{"formula": "ordered Cd0.2Zn0.8S", "sg": "R3m", "case": "+2.4% (10-10) biaxial strain", "xc": "Stillinger-Weber (force field)", "E_strain [meV atom⁻¹]": 8.878, "half-trace of the in-plane stress tensor (compression negative) [GPa]": 2.777}
{"formula": "SrCaTi2O6", "sg": "P4/mmm", "case": "pressurized to 8 GPa", "xc": "HSE06", "calculated E_gap [eV]": 3.5}
{"formula": "Co2ZrTi2", "sg": "I4/mmm", "xc": "MACE-MPA-0 (machine-learned potential)", "remark": "doubtful: it relaxed to a cell whose proportions differ from the given one's by over 8%", "bulk modulus B_0 [GPa]": 138}
{"formula": "Si", "sg": "Pm-3m", "xc": "PBEsol", "mean density of states in a window of roughly ±0.2 eV centred on E_F [states/eV per atom]": 0.423, "mean carrier speed at the Fermi energy [10⁵ m/s]": 13.20}